Simulation summary

When a neutral Sc-on-Y antisite (Sc<sub>Y</sub>) in YScSe<sub>2</sub> [P-3m1, trigonal] (periodic cell with 36 atoms) is calculated with optB88-vdW, the N(E) within ~0.4 eV of E<sub>F</sub> is 0.679 states/eV per atom.
When a W-for-Ta substitution (W<sub>Ta</sub>) in TaNbCo<sub>3</sub>Cu [R3m, rhombohedral] (1 out of 4) is calculated with GGA-PBEsol, the N(E) within ~0.4 eV of E<sub>F</sub> is 1.342 states/eV per atom.
When tetragonal Cs₂RuCl₅Br [I4mm] is calculated with GGA-PBEsol, the N(E) within ~0.4 eV of E<sub>F</sub> is 0.456 states/eV per atom, the spin polarization near E<sub>F</sub> is -92.00 % and the largest atomic spin magnetic moment is 1.216 Bohr magnetons.
When a neutral Hf-on-Pt antisite (site 3 of 4) in Hf2Pt9Bi [P4/mmm] (24-atom cell) is calculated with HISS, the N(E) within ~0.4 eV of E<sub>F</sub> is 0.361 states/eV per atom.
When a neutral Rh-on-Hf antisite (next to 9 Hf and 4 Rh) in Hf4RhCu [P4/mmm] (24-atom cell) is calculated with HSEsol, the N(E) within ~0.4 eV of E<sub>F</sub> is 0.536 states/eV per atom.
When the neutral N vacancy (V<sub>N</sub>) (site 2 of 3) in ZrTi<sub>7</sub>N<sub>8</sub> [Cmmm, orthorhombic] (periodic cell with 32 atoms) is calculated with N12, the N(E) within ~0.4 eV of E<sub>F</sub> is 0.452 states/eV per atom.
When a Fe-for-Ni substitution (Fe<sub>Ni</sub>) in Ta<sub>2</sub>Rh<sub>5</sub>Ni [Pbam, orthorhombic] (1 out of 4) is calculated with GGA-PBEsol, the N(E) within ~0.4 eV of E<sub>F</sub> is 0.653 states/eV per atom, the spin polarization near E<sub>F</sub> is -2.38 % and the largest atomic spin magnetic moment is 2.061 Bohr magnetons.
When a neutral Ba vacancy in BaSbAs2 [C2/m] (32-atom cell) is calculated with GGA-PBEsol, the N(E) within ~0.4 eV of E<sub>F</sub> is 0.277 states/eV per atom.
When a S-for-Te substitution (S<sub>Te</sub>) in Sn<sub>3</sub>Te [P4/mmm, tetragonal] (1 out of 8) is calculated with r²SCAN, the N(E) within ~0.4 eV of E<sub>F</sub> is 0.397 states/eV per atom.
We ran BEEF-vdW on S substituting for P in Ag2PO4 [Fddd] (1 in 6) and found that its N(E) within ~0.4 eV of E<sub>F</sub> is 0.340 states/eV per atom.
We ran r²SCAN on FeNi7 [I4/mmm] and found that its N(E) within ~0.4 eV of E<sub>F</sub> is 0.866 states/eV per atom, its spin polarization near E<sub>F</sub> is -68.44 % and its largest atomic spin magnetic moment is 3.165 Bohr magnetons.
We ran HSE on the neutral Te vacancy (V<sub>Te</sub>) (site 2 of 2) in La<sub>8</sub>SnBi<sub>3</sub>Te<sub>4</sub> [R-3m, rhombohedral] (periodic cell with 32 atoms) and found that its N(E) within ~0.4 eV of E<sub>F</sub> is 0.375 states/eV per atom.
We ran mBEEF on a S-for-O substitution (S<sub>O</sub>) (site 1 of 3) in Ga<sub>2</sub>Al<sub>3</sub>O<sub>8</sub> [C2/m, monoclinic] (1 out of 16) and found that its N(E) within ~0.4 eV of E<sub>F</sub> is 0.336 states/eV per atom.
When TiTaCo<sub>2</sub>Al<sub>4</sub> [P4mm, tetragonal] is calculated with SCAN+rVV10, the N(E) within ~0.4 eV of E<sub>F</sub> is 0.627 states/eV per atom.
We ran HSE on Ni6In2N [Fm-3m] and found that its N(E) within ~0.4 eV of E<sub>F</sub> is 0.309 states/eV per atom.
When a neutral Au-on-Sn antisite (4-fold site) in Pd6AuSn12 [R-3] (38-atom cell) is calculated with GGA-PBEsol, the N(E) within ~0.4 eV of E<sub>F</sub> is 0.445 states/eV per atom.